Simulation summary

LAK + Landauer transport run on fcc Cu Σ27 (1 -4 1)/(-11 -4 5) asymmetric grain boundary (θ = 35.4°) with interstitial O, site ranked 2 of 91 from the most stable by a learned potential, 1.23 solute atoms per nm² (remark: the same calculation in r2SCAN missed its lab check on pure metals' clean boundaries) finished: segregation-induced change in GB specific resistance = 0.13 fΩ m², Sharvin-corrected specific resistance = 0.301 fΩ m², mean electron reflectivity = 25.4 %, ballistic Landauer conductance per unit area = 0.8425 ×10¹⁵ S/m²
transition-state theory on optB88-vdW//r²SCAN+rVV10 (no better than guessing on published processes) run on bare TiN(100) versus amorphous SiO2 with 4.1 OH per nm², initial uptake of MoCl5 after the inhibitor 1,3-dimethylimidazol-2-ylidene (100 Pa; a layer with a one-molecule gap in each cell wherever it stays), precursor at 10 Pa (remark: r2SCAN+rVV10 missed its lab check on sticking probabilities; first steps on ideal surfaces, not a film's selectivity; one patch of a glass that a learned potential made; the slab has a lower form; this approach missed its lab check on selectivity; uptake on SiO2 may be too low; uptake on TiN(100) may be too high) finished: decades of uptake selectivity, TiN(100) over SiO2, at 250 °C = 0.0, decades of uptake selectivity, TiN(100) over SiO2, at 400 °C = 0.4, decades of uptake selectivity, TiN(100) over SiO2, at 550 °C = 1.0
HSE06 hybrid DFT run on Al-substituted m-phase ZrO2 (P21/c) with an Al cation fraction of 12.5% and a compensating O-vacancy fraction of 3.12%, stress-free, one quasi-random Zr28Al4O62 cell finished: tr(ε^S)/3 (static, relative) = 19.1, lowest principal clamped static permittivity ε^S = 16.2, intermediate principal value of the clamped static dielectric tensor = 20.2, maximum principal value of the clamped static dielectric tensor (constant strain) = 20.9
r²SCAN on r²SCAN+rVV10 geometries run on self-standing TiO2(001) film of 6 cationic layers derived from the bulk brookite structure, indexed on a 9.2 × 5.4 × 5.1 Å cell, with 2 × (O replaced by 2 F) on each face per 50 Å² cell (remark: not checked against measurements; these methods wrongly put other TiO2 phases below rutile) finished: energy relative to the bulk rutile (P42/mnm) phase and free HF and H2O at 0 K = -62.9 meV per cation, bulk transformation energy from rutile (P42/mnm) to the polymorph from which the slab was cut = -28.7 meV per cation
HSE06-D3(BJ)//r²SCAN+rVV10 run on clean Si(001)-2×1, strained by −3.0% in its plane, reaction Sn (adatom) + Si (top layer) → Sn (top layer) + Si (adatom) (an adatom's exchange into the top layer), 2.22 nm² cell (remark: not checked against measurements) finished: forward reaction barrier, Ea,fwd = 1.65 eV, reverse barrier = 1.02 eV
LAK + Landauer transport run on Cl at the Σ3 (112) coherent twin (symmetric tilt about [1-10]) in bcc Mo, substituting for Mo, 2.74 solute atoms per nm² (remark: the same calculation in r2SCAN missed its lab check on pure metals' clean boundaries) finished: segregation-induced change in GB specific resistance = 0.294 fΩ m², Sharvin-corrected specific resistance = 0.960 fΩ m², mean electron reflectivity = 52.6 %, ballistic Landauer conductance per unit area = 0.5474 ×10¹⁵ S/m²
ωB97M-V//r²SCAN+rVV10 run on hydroxylated monoclinic ZrO2(-111), with 4.5 bridging OH per nm², reaction O-H* + HfCl4 → O-HfCl3* + HCl at a full inhibitor layer of butanal (bound by butanal + H* → C4H9O*; 3.0 per nm²), less one molecule per cell,, 1.33 nm² cell (remark: not checked against measurements) finished: overall energy change of reaction from isolated reactants to isolated products = -1.69 eV
r²SCAN+rVV10//rev-vdW-DF2 run on Al(CH3)ClF adsorbed on Al-terminated Al3Ta(110) (remark: the same calculation in rev-vdW-DF2 missed its lab check on binding energies) finished: harmonic-oscillator adsorption free energy at 10 Pa, 200 °C = -0.92 eV, harmonic-oscillator adsorption free energy at 10 Pa, 300 °C = -0.65 eV, harmonic-oscillator adsorption free energy at 10 Pa, 400 °C = -0.39 eV
HSE06 + Boltzmann transport with a constant mean free path run on boron carbide (B13C2), r2SCAN structure (remark: not checked against measurements) finished: transverse orbital magnetoresistance Δρ/ρ at Bλ = 100 T nm (averaged over three axes) = 0.67 %, transverse orbital magnetoresistance Δρ/ρ at Bλ = 1000 T nm (averaged over three axes) = 27 %, orbital magnetoresistance with field parallel to current (average of three axes, B times mean free path = 100 T nm) = 0.45 %, orbital magnetoresistance with field parallel to current (average of three axes, B times mean free path = 1000 T nm) = 17 %
CCSD(T)//PBE0-D3(BJ) run on gas-phase reaction ZnMe(hfac) → ZnMe + hfac, hfac: hexafluoroacetylacetonato (remark: not checked against measurements) finished: bond dissociation energy at 298 K (as an enthalpy) = 448.9 kJ/mol
r2SCAN meta-GGA run on amorphous In-Ga-O with In:Ga = 3:1, O atom (bonded to 1 In and 2 Ga; 3.15 Å from the defect) at an O vacancy holding one H (charge -1; as H on metal; the missing O was bonded to 3 In and 1 Ga; nearest metals In at 2.0 Å, Ga at 2.1 Å, In at 2.5 Å, In at 3.3 Å and In at 3.6 Å) (remark: not checked against measurements; a learned potential made the glass; it may ionize in a larger cell; metals trap two of the electrons, and in HSE06 such forms are almost never as stable as charge +1; includes a lasting rearrangement of the glass; without the cell's charged background, about 0.2 eV higher per unit of positive charge; with the core hole its sign may differ) finished: initial-state oxygen 1s core-electron binding energy minus its mean value in the film without defects = -0.19 eV, ΔEB(O 1s, initial state) with respect to the same site in the defect-free cell = -0.06 eV
transition-state theory on optB88-vdW//r²SCAN+rVV10 run on amorphous HfO2 with 6.7 OH per nm², reaction O-[C4H12NSi]* + HfCpCl3 → O-Hf(C5H5)Cl2* + [C4H12NSi]Cl (HfCpCl3 = trichloro(cyclopentadienyl)hafnium) at a full inhibitor layer of bis(dimethylamino)dimethylsilane (bound by SiMe2(NMe2)2 + H* → SiC4H12N* + C2H7N; 1.7 per nm²), 1.19 nm² cell, gas at 10 Pa (remark: not checked against measurements; an unconfirmed saddle; one patch of a glass that a learned potential made; with estimated vibrations) finished: log10 of the surface reaction rate constant relative to the adsorbed state, k in s⁻¹, T = 250 °C = -6.5